Calculated properties

DFT (r2SCAN) run on AuMnPd4 (P-1, No. 2) finished: density of states within about 0.4 eV of the Fermi level = 0.749 states/eV per atom, largest spin moment on one atom = 4.317 μB
DFT (PBEsol) run on As3GeZr2 (P-4m2, No. 115) finished: volume = 18 Å³ per atom
DFT (r2SCAN) run on CuNiSr2 (P63/mmc, No. 194) finished: bulk modulus = 26 GPa
BEEF-vdW run on hcp krypton (P63/mmc, No. 194), at 1.5 GPa finished: calculated smallest direct gap = 7.460 eV; vs expt.: Kr (solid, Fm-3m) at ambient pressure: band gap 11.7 eV (from Wannier series limit, n=2 and 3 lines, optical exciton series)
hybrid DFT (HSE06) run on BaKP (F-43m, No. 216), +2.4% biaxial strain in the (110) plane finished: density = 3.017 g/cm³, mean distance to the nearest neighbour = 3.297 Å, shortest distance from Ba to its first shell of neighbours = 3.292 Å, longest distance from Ba to its first shell of neighbours = 3.379 Å, strain normal to the (110) plane = -1.956 %
hybrid DFT (HSE06) run on F6GaTl (R-3, No. 148), -1.5% biaxial strain in the (0001) plane (remark: doubtful) finished: hole mass (harmonic mean over directions) = 2.219 m_e
optB88-vdW run on Cd3Cl3Sb (Pm-3m, No. 221) finished: formation energy = -0.8 eV per atom
rev-vdW-DF2 run on HfTe6Ti2 (P-31m, No. 162), P-31m order with 67% unlike pairs finished: density of states within about 0.4 eV of the Fermi level = 0.508 states/eV per atom